Calculations on electrons in GeSb2Te4 [R3m] with r²SCAN + SOC (remark: The undoped crystal's own electrons and holes change the coefficient by 10 μV/K or more up to 10¹⁹ per cm³ at 300 K, up to 10²⁰ at 600 K and up to 10²⁰ at 900 K, and the second set's often at heavier doping and lower temperature too. Those values, of which some even have their sign reversed, hang on the overlap, and on giving electrons and holes the same relaxation time. r2SCAN can close a real gap. HSE06 gives these bands no gap) yield a Seebeck coefficient S at T = 300 K and doping concentration 1e+18 cm⁻³ of 11 uV/K, a Seebeck coefficient S at T = 300 K and doping concentration 1e+19 cm⁻³ of 1 uV/K, a Seebeck coefficient S at T = 300 K and doping concentration 1e+20 cm⁻³ of -25 uV/K and a Seebeck coefficient S at T = 300 K and doping concentration 1e+21 cm⁻³ of -71 uV/K. With HSE, we obtain for Na2BaFeV2O8 [C2/m, monoclinic] an electronic contribution to the dielectric constant of 3.61, an index of refraction of 1.90, a double refraction of 0.075, a reflectance in the transparent region below the gap of 0.096 and an αe of 21.3 Å³ per formula unit.